With r²SCAN, we obtain for Sr4Pt2Ag (Cm) a states at the Fermi level of 0.34 per eV per atom. Calculations on orthorhombic intermetallic YPdPtAg (Pmmm, No. 47) with r²SCAN yield a field gradient Vzz (Ag) of -7.06 ×10²¹ V/m² and a field gradient's asymmetry (Ag) of 0.46. With r²SCAN, we obtain for monoclinic intermetallic Mg$_7$Pd$_2$Zn$_2$ (C2/m, No. 12) a shear modulus of 35.8 GPa, a Young's modulus of 90.7 GPa, a Poisson ratio of 0.27, a density of 4.27 g/cm³, a hydrostatic bulk modulus of 64.7 GPa and a universal anisotropy index of 0.78. Calculations on monoclinic C$_9$H$_5$CrFO$_3$ (P2$_1$/c, No. 14) with r²SCAN+rVV10 yield an energy above hull of 417 meV/atom, a cohesive energy of 5.35 eV/atom and a density of 1.85 g/cm³. With r²SCAN + SOC, we obtain for cubic Fr$_2$NiH$_6$ (francium nickel hydride) (Fm$\bar{3}$m, No. 225) a valence split off energy of 0.094 eV, a valence spin splitting of 0.00 meV, a valence spin splitting coefficient α of 0.00 eV Å, a conduction spin splitting of 0.00 meV and a conduction spin splitting coefficient α of 0.00 eV Å. Calculations on monoclinic C$_{14}$H$_{12}$Cl$_2$N$_2$ (P2$_1$/c, No. 14) with r²SCAN+rVV10 yield a distance to the next valence band of 0.00 eV. With r²SCAN, we obtain for La2Au4Ga3Sb (P-4m2) an electrons per atom (filled shells, Ga 4s) of 1.3, a band centre from the Fermi level (filled shells, Ga 4s) of -6.43 eV, an electrons per atom (filled shells, Ga 4p) of 2.3, a band centre from the Fermi level (filled shells, Ga 4p) of -3.09 eV, an electrons per atom (filled shells, Sb 5s) of 1.6 and a band centre from the Fermi level (filled shells, Sb 5s) of -9.80 eV. Calculations on Li3Sn2 (P21/m) with r²SCAN yield an absorption of a small sphere in water (400 to 700 nm) of 18 μm²/μm³ and an absorption of a small sphere in water (700 to 1350 nm) of 4.7 μm²/μm³.